DFT results

the reactant complex of the gas-phase protolysis Sn(CH3)2F2 + HF → Sn(CH3)F3 + CH4, singlet; ωB97X-D3(BJ); H-C distance (bond that the reaction forms): 3.40 Å; H-C Mayer bond order (bond that the reaction forms): 0.00